Calculated properties

At the HSE03 level, tetragonal chromium arsenide (Cr2As) in P4/nmm (remark: doubtful: the run may have ended in a false, metastable or unconverged electronic or spin state) shows a DOS near E_F (about ±0.4 eV) of 0.486 states/eV per atom, a spin polarization near E_F of 37.91 % and a largest atomic spin magnetic moment of 3.682 μ_B. Experiment gives it an ordered moment of 0.4 μB (Cu2Sb type, for Cr, site M(I)).

At the rVV10 level, a free-standing 2D crystal of monoclinic palladium tin selenide (PdSnSe4) in C2/m (2 layers thick) shows a VBM depth below vacuum of 5.68 eV.

At the r2SCAN level, Y_Hf in monoclinic hafnium niobium carbide (HfNb2C2) in C2/m (1-in-7 replacement) shows a substitutional energy of 0.99 eV.

At the PET-OMat-S (machine-learned potential) level, tetragonal lanthanum zinc nickel germanide (LaZnNiGe2) in I-4m2 shows a Hill shear modulus of 40.13 GPa, a Young's modulus (Voigt–Reuss–Hill average) of 105.0 GPa, a C11 of 161.1 GPa, a C12 of 48.62 GPa, a C13 of 65.93 GPa and a C33 of 140.8 GPa.

At the vdW-DF-cx level, Ru substituting for Bi in Ba2BiTaO6 in C2/m (1 in 4) shows a total magnetization of the cell of 0.997 μ_B and a largest atomic spin magnetic moment of 0.702 μ_B.

At the PBEsol level, Zn_In (site 1 of 2) in tetragonal Pd12In3Sn intermetallic in P4/mmm (1-in-6 replacement) shows a DOS near E_F (about ±0.4 eV) of 0.741 states/eV per atom.

According to SCAN+rVV10, neutral Va_La in tetragonal lanthanum ruthenium platinum arsenide (La2RuPt3As4) in P-4m2 (simulation box of 30 atoms) has a DOS near E_F (about ±0.4 eV) of 0.519 states/eV per atom.

According to r2SCAN, tetragonal Ni8Al intermetallic in I4/mmm has a calculated band gap of 0.00 eV.

According to HSE06, a (001) slab of orthorhombic RuGa2 intermetallic in Fddd (8.7 Å slab) has an E_vac − E_F of 4.33 eV.

According to r²SCAN+SOC, Ti_Hf in trigonal hafnium zirconium molybdenum nitride (HfZr2MoN4) in P3m1 (1-in-4 replacement) has a DOS near E_F (about ±0.4 eV) of 0.500 states/eV per atom.

At the HSE06 level, trigonal lanthanum yttrium lutetium oxide (La2Y3LuO9) in P3m1 shows a calculated maximum gap around the Fermi energy of 5.516 eV and a calculated energy gap between occupied and unoccupied states of 5.516 eV.

According to vdW-DF2, neutral Va_S (next to 4 Ni) in tetragonal cobalt nickel sulfide (CoNi5S8) in I-4m2 (simulation box of 28 atoms) has a DOS near E_F (about ±0.4 eV) of 0.571 states/eV per atom.

According to BEEF-vdW, Se_P (site 2 of 2) in orthorhombic Ga4NP3 in Pmm2 (1-in-12 replacement) (remark: doubtful: it includes the strain energy of another functional's geometry) has a substitutional energy of 0.18 eV.

At the r2SCAN level, Rb5KAsBi in P3m1 shows a heat of formation of -0.43 eV per atom.

At the PBEsol level, a (010) slab of monoclinic sodium manganese oxide (NaMn3O6) in C2/m (8.4 Å slab) shows a largest atomic spin magnetic moment of 3.128 μ_B.

At the r²SCAN+SOC level, a (100) slab of monoclinic sodium gallium germanide (Na5GaGe2) in P21/m (11.1 Å slab) (remark: doubtful: it includes the strain energy of another functional's geometry) shows a specific surface energy of 0.38 J/m².

At the PBEsol level, Au_Hg in orthorhombic TlHgAsS3 in Cmce (1-in-4 replacement) (remark: doubtful) shows a substitutional energy of 0.93 eV.

According to r2SCAN, rhombohedral barium lead tantalum oxide (BaPbTa15O32) in R3 (remark: doubtful: the cell and its end members may not have kept one structure) has a Ba2Ta15O32–Pb2Ta15O32 mixing energy (R-3 endmembers as reference) of 1.194 meV/atom.

At the PBEsol level, a free-standing 2D crystal of In2Si2P3Br3 (remark: doubtful) shows a VBM depth below vacuum of 5.80 eV.

According to SevenNet-0 (machine-learned potential), AuCuSi in F-43m has a min. optical phonon freq. at Γ (imag. as negative) of 106.4 cm⁻¹.

At the PBEsol level, W_Pu in NaCl-type PuSe (1-in-16 replacement) shows a DOS near E_F (about ±0.4 eV) of 2.832 states/eV per atom, a spin polarization near E_F of 89.01 %, a total magnetization of the cell of 84.47 μ_B and a largest atomic spin magnetic moment of 5.065 μ_B.

At the r2SCAN level, neutral Y_i in tetragonal Y3Pd12Bi intermetallic in P4/mmm (simulation box of 32 atoms) shows a DOS near E_F (about ±0.4 eV) of 0.281 states/eV per atom.

According to r2SCAN, a (100) slab of tetragonal AgAl3 intermetallic in P4/nmm (8.6 Å slab) has an E_vac − E_F of 4.08 eV.

At the PBEsol level, neutral Va_Ag (site 3 of 3) in tetragonal Ca4MgAg3 intermetallic in P4/mmm (32 atoms per supercell, pure elements as reference) shows an energy of formation of 0.70 eV.

At the r²SCAN+SOC level, Sr2ZnGa4Ge3 in P-4m2 shows a DOS near E_F (about ±0.4 eV) of 0.251 states/eV per atom.

At the PBEsol level, W substituting for Ca in K2NiF4-type Ca2SiO4 in I4/mmm (1 in 10) shows a substitutional energy of 9.38 eV.

At the PBEsol level, a (100) slab of monoclinic lanthanum copper oxide (LaCuO3) in P21/c (12.8 Å slab) shows an E_vac − E_CBM of 3.33 eV.

At the rev-vdW-DF2 level, Ag substituting for Cu (site 1 of 3) in Ca4Cu3Al in Pmm2 (1 in 12) shows a DOS near E_F (about ±0.4 eV) of 0.658 states/eV per atom.

According to PBEsol, In4AlN2As3 in R3m has a Debye temperature from elastic constants of 267.2 K.

At the PBEsol level, monoclinic beryllium phosphide (BeP2) in P21/c shows a heat of formation of -0.34 eV per atom.

At the SCAN level, neutral Va_Ba (site 1 of 2) in trigonal barium scandium hafnium oxide (Ba3Sc2HfO9) in P-3m1 (simulation box of 30 atoms) shows a DOS near E_F (about ±0.4 eV) of 0.942 states/eV per atom.

At the PBEsol level, a (001) slab of monoclinic Pd8AuIn2 intermetallic in C2/m (6.0 Å slab) shows an E_vac − E_F of 4.49 eV.